Computed values

InP (indium(III) phosphide), As at the P position, defect conc. 1E20/cm³, charge 0 by r²SCAN + T-matrix and Boltzmann transport (remark: this method missed its lab check) => lattice contribution to the thermal conductivity at 200 K 63.0 W/(m K), lattice contribution to the thermal conductivity at 400 K 31.2 W/(m K), lattice contribution to the thermal conductivity at 600 K 19.5 W/(m K)
an O vacancy with added F near the interface of amorphous HfO2 on amorphous InGa3Zn2O8, 0.1 Å into the amorphous HfO2 from interface 2 by r2SCAN meta-GGA (remark: one site in one model; not checked against measurements) => F binding energy at fixed charge state q = +1 (free-atom reference, positive = bound) 6.11 eV
orthorhombic Si2N2O (disilicon dinitride oxide) (Cmc2_1), oxygen divacancy, charge -1, spin 1/2, about Cs symmetry, nucleus: N with 3 Si at 1.72 to 1.83 Å, 1.83 Å from the atom with the most spin, mean of 2 alike by DD-PBE0 on HSE06 geometries => ¹⁴N Fermi contact hyperfine constant 16.0 MHz, axial part b of the ¹⁴N hyperfine interaction (A∥ = a_iso + 2b) 0.84 MHz, quadrupolar coupling constant CQ for nitrogen-14 -2.38 MHz, Voronoi spin population of the atom 0.024 electrons
non-crystalline InGaZnO4 formed by cooling at 270 kelvin per picosecond, O atom (bonded to 1 Ga and 2 Zn; 2.78 Å from the defect) at an O vacancy holding one H (charge -1; as H on metal; the missing O was bonded to 1 In, 1 Ga and 2 Zn; nearest metals Ga at 1.9 Å, In at 2.2 Å, Zn at 2.2 Å, Zn at 2.7 Å and Zn at 3.6 Å) by HSE06 on r²SCAN geometries (remark: such values missed their lab check; a learned potential made the glass; it may ionize in a larger cell; metals trap two of the electrons, and in HSE06 such forms are almost never as stable as charge +1) => electric quadrupole coupling constant C_Q of the O-17 nucleus 5.22 MHz
transgranular (lattice) diffusion of Zn in fcc Cu by DFT (PBEsol) (remark: the same calculation in r2SCAN missed its lab check) => Q = E_f + Em (E_f = 0 if no defect must form) 2.01 eV
aq. reaction producing H2O + GeH(OH)2(GeH3) from H2O2 + GeH2(OH)(GeH3), 1 M undissociated species in pure water, implicit solvent only by ωB97M-V/SMD//B3LYP-D4 (remark: checked against only a few measurements) => reaction Gibbs energy ΔrG at 25 °C -378.3 kJ/mol, electronic energy change of the reaction -395.6 kJ/mol
an isolated pair of neutral O and F atoms, lowest electronic state found, spin-unrestricted by scalar-relativistic r²SCAN => ⟨S²⟩(R = 0.07 Å) 0.76, ⟨S²⟩(R = 0.1 Å) 0.76, ⟨S²⟩(R = 0.125 Å) 0.77, ⟨S²⟩(R = 0.15 Å) 0.77, ⟨S²⟩(R = 0.2 Å) 0.82, ⟨S²⟩(R = 0.25 Å) 3.75
a-AlN, one H2 molecule, site of lowest insertion energy in one supercell, nearest atom of the unperturbed glass 2.37 Å from its center, tightest contact H–N 2.21 Å, thermal motion neglected by r²SCAN+rVV10 (remark: a learned potential made the glass; for the intact gas, which may also react with the glass) => harmonic vibrational frequency of the guest's highest mode with the glass atoms frozen 4100 cm-1, 2nd highest harmonic eigenfrequency of the guest with the glass immobilised 790 cm-1, harmonic wavenumber ν̃ of the 3rd highest guest mode in a rigid glass matrix 550 cm-1, 4th highest harmonic vibrational wavenumber of the guest in the rigid glass 460 cm-1, 5th highest harmonic vibrational wavenumber of the guest in the rigid glass 400 cm-1, 6th highest harmonic vibrational wavenumber of the guest in the rigid glass 210 cm-1
cubic Y2O3 (Ia-3), N on O's site by DD-RSH-CAM (remark: this method missed its lab check on levels) => spectral width of the emission at T = 300 K (h⁺ capture, initial q = -1) 0.67 eV
the reaction CH3NCH* → CH3NC* + H* on Al-terminated RuAl(100) by rev-vdW-DF2 (remark: this method missed its lab check) => Ea from the adsorbed reactant 0.98 eV
a-Ga-Zn-O (Ga:Zn = 1:1) containing an H_i defect, number of atoms: 162, sample index: 1 by HISS (remark: a learned potential made the glass; the activation energy is too high, to judge by measurements) => percolation threshold energy for long-range hopping above the most stable site, charge state +1 1.56 eV
gaseous PtF6⁻, doublet, anion of: platinum hexafluoride by ωB97X-D3(BJ) => smallest platinum–fluorine internuclear separation (central atom to ligand) 1.873 Å, longest Pt(center)–F(ligand) distance 1.924 Å, θ_min(F–Pt–F) 90 degrees, widest angle at platinum between two Pt–F bonds 180 degrees
a-InGaZnO (In:Ga:Zn = 3:1:2), Ga atom (bonded to 4 O; 2.54 Å from the defect) at interstitial H (charge +1; as a hydroxyl; nearest metals Zn at 2.2 Å, Ga at 2.5 Å, In at 2.6 Å, In at 2.9 Å and In at 2.9 Å) by r2SCAN meta-GGA (remark: such values missed their lab check; a learned potential made the glass) => ⁷¹Ga quadrupole coupling C_Q (eQV_zz/h) 16.3 MHz, quadrupolar asymmetry 0.30
polar orthorhombic (Pca21) ZrO2 with Ba on 3.12% of the cation sites and compensating vacancies on 1.56% of the O sites, epitaxially strained to the (111) plane of the polar phase at -3% biaxial strain, in its own lowest-energy orientation, single Zr31BaO63 SQS by DFT (PBEsol) (remark: not checked against measurements) => min(apc, bpc, cpc) 5.002 Å, pseudocubic lattice parameter bpc, with apc ≤ bpc ≤ cpc 5.044 Å, longest cell edge in the pseudocubic setting 5.208 Å
tetragonal SrTiO3 (I4/mcm), vacancy of Sr, charge -2, atom: O with 2 Ti at 1.91 to 1.95 Å and 3 Sr at 2.61 to 2.78 Å, 2.9 Å from the defect by HSE06 ΔSCF on r²SCAN geometries (remark: such values missed their lab check) => ΔEB(O 1s) relative to the same site in the perfect lattice 0.08 eV, O 1s core-level shift with respect to the site-averaged pristine bulk value 0.07 eV
decomposition of surface-bound CHOH to surface-bound CH and OH on silicon-terminated Mo5Si3(110) by r²SCAN+rVV10//rev-vdW-DF2 (remark: not checked against measurements) => ΔrE for separately adsorbed species -1.60 eV
isolated Be⁰–Y⁰ atom pair, lowest-energy state found, with respect to the isolated atoms by scalar-relativistic ωB97M-V (remark: not checked against measurements) => V(r = 0.8 Å) 92.09 eV, V(r = 0.9 Å) 60.00 eV, V(r = 1 Å) 39.05 eV, V(r = 1.1 Å) 25.58 eV, V(r = 1.2 Å) 17.06 eV, V(r = 1.3 Å) 11.72 eV
initially bare α-quartz SiO2(0001), closed by siloxane bridges, after replacing 3.5 O per nm² by 2 F each, removal of one surface atom as SiF4(g), 1.44 nm² cell by rev-vdW-DF2//r²SCAN+rVV10 (remark: not checked against measurements; a rebuilt layer, which a real surface needn't reach; an upper bound) => ΔE_removal at the most favorable site found, with any ligands drawn from the surface 6.90 eV
Cl-loss channel forming Al(SiH3)Cl⁻ in DEA to gaseous Al(SiH3)Cl2 by ωB97M-V//ωB97X-D3(BJ) (remark: not checked against measurements) => minimum energy thermochemically required for the reaction at 0 K 3.08 eV
C (Fd-3m), W on C's site, in its lowest form at each charge by HSE06 hybrid DFT => (0/1+) thermodynamic transition level above the valence band edge 1.25 eV, pressure coefficient of the (+1/0) transition level relative to the valence band maximum 1 meV/GPa, pressure derivative of the (+1/0) level depth below the conduction-band minimum 4 meV/GPa
CdF2(111) surface, reaction Cd* + 2 F* + Al(CH3)3(g) → Cd vacancy + CdF(CH3)(g) + AlF(CH3)2(g) at a top Cd atom (originally bonded to 7 F), periodic surface cell, 1.50 nm² in area by r²SCAN+rVV10 (remark: this method missed its lab check on which materials etch) => overall energy of reaction per atom etched 3.08 eV
zinc-blende Ge0.5Si0.5 (F-43m), Br at the Ge position, μi = μi(pure element) for every species by HSE06 hybrid DFT (remark: not checked against measurements) => defect formation energy at the valence band maximum (q = +2) 2.76 eV
HCN adsorption on Si-terminated MnP-type RhSi(011), axes ordered b < a < c by rev-vdW-DF2 => zero-point energy change on adsorption (ΔZPE) 0.06 eV, Bader net charge Q_ads -0.81 e, ΔΦ_ads at an area of 1.58 nm² per adsorbate 0.14 eV, top harmonic vibrational frequency of the adsorbed species 2927 cm-1
anatase titania (I4_1/amd), Cu at the Ti position, charge -1, spin 1, about D2d symmetry, nucleus: Cu with 6 O at 1.96 to 1.99 Å, part of the defect and with the most spin by HSE06 hybrid DFT (remark: transition-metal guests' couplings missed their lab check; much of the isotropic part may be the PAW potential's error; the orbital term is left out, and may be large) => isotropic ⁶³Cu HFCC -271 MHz
NaTl-type LiCd (Fd-3m) by r2SCAN meta-GGA => cell parameter a 6.673 Å; vs experiment: a = 6.703 Å (cubic)
rock salt AlN with Lu on 25% of the cation sites, stress-free, one quasi-random Al36Lu12N48 cell by HSE06 on r²SCAN+rVV10 geometries (remark: not checked against measurements) => valence band top measured from that of the wurtzite phase, using anion alignment 1.02 eV, ΔCBM vs. wurtzite, anion alignment -0.44 eV
the gas-phase reaction MgCpMe → MgCp + Me by a collision-limit estimate on r²SCAN-D4//PBE0-D3(BJ) (remark: not checked against measurements) => log10 of the upper-bound first-order rate constant (s⁻¹) in the high-pressure limit at 200 °C -9.5, log10 of the upper-bound first-order rate constant (s⁻¹) in the high-pressure limit at 300 °C -4.7, log10 of the upper-bound first-order rate constant (s⁻¹) in the high-pressure limit at 400 °C -1.3
Ru at the coincidence interface of Cu(001) with TiN(001), one solute atom per 0.83 nm², matched at 13:9 surface cells, rotated by 33.7°, TiN strained by 1.5% and 1.5% by DFT (PBEsol) (remark: the same calculation in r2SCAN missed its lab check; an idealized interface, with no sites tried inside the TiN) => Rice-Wang strengthening energy per solute atom (positive = strengthening, negative = embrittling), solute remaining on the Cu surface 1.46 eV
Sr substituting for Ba at the 180° domain wall on (100) in tetragonal BaTiO3, biaxially clamped to SrTiO3 along a and b, defect charge state 0, located at (0, 0, 0) of the paraelectric parent cell, periodic wall area 65 Å² per defect by PBEsol on r²SCAN+rVV10 geometries (remark: not checked against measurements) => defect binding energy at the domain wall, where positive values favor binding 0.000 eV, abs(E_domain 1 − E_domain 2) of the defect 0.000 eV
amorphous Al2O3 surface with an OH density of 7.2 nm⁻², reaction O-H* + MoCl5 → O-MoCl4* + HCl at a full inhibitor layer of hexanethiol (bound by HexSH + OH* → C6H13S* + H2O; 4.5 per nm²), less one molecule per cell,, 1.11 nm² periodic slab, gas held at 10 Pa by transition-state theory on optB88-vdW//r²SCAN+rVV10 (remark: not checked against measurements; one patch of a glass that a learned potential made; the slab has a lower form; with estimated vibrations) => base-10 logarithm of the per-site net rate in s⁻¹ at 250 °C, assuming no competing reactions -8.1, base-10 logarithm of the per-site net rate in s⁻¹ at 400 °C, assuming no competing reactions -6.8, base-10 logarithm of the per-site net rate in s⁻¹ at 550 °C, assuming no competing reactions -6.0
a free-standing (112) film of 8 cation layers cut from tetragonal (P42/nmc) HfO2, indexed on a 3.6 × 3.6 × 5.2 Å cell, with 1 H2O taken up on each face per 36 Å² cell by r²SCAN+rVV10 (remark: not checked against measurements; it may have no barrier to the lower form; sensitive to the arrangement of H; only metastable) => CN_eff (cation layer 1 from the higher-E_vac side) 5.7, CN_eff (cation layer 2 from the higher-E_vac side) 6.1, CN_eff (cation layer 3 from the higher-E_vac side) 7.1, CN_eff (cation layer 4 from the higher-E_vac side) 6.3, CN_eff (cation layer 5 from the higher-E_vac side) 6.4, CN_eff (cation layer 6 from the higher-E_vac side) 7.0
clean (0001) surface of ruthenium, reaction Ti(NMe2)4 → C8H23N4Ti* + H* (by C-H scission; Ti(NMe2)4 = tetrakis(dimethylamido)titanium) at a full inhibitor layer of bis(dimethylamino)dimethylsilane (bound by SiMe2(NMe2)2 → SiC6H17N2* + ½ H2; 1.9 per nm²), less one molecule per cell,, 1.57 nm² periodic slab, gas held at 10 Pa by transition-state theory on rev-vdW-DF2//r²SCAN+rVV10 (remark: not checked against measurements; with estimated vibrations) => Arrhenius activation energy of the reaction from the adsorbed state at 250 °C 0.41 eV, log10(k/s⁻¹) from the adsorbed state at 250 °C 4.2, lg(k_rev/s⁻¹), T = 250 °C 4.9, log10 of the reaction probability at 250 °C -6.1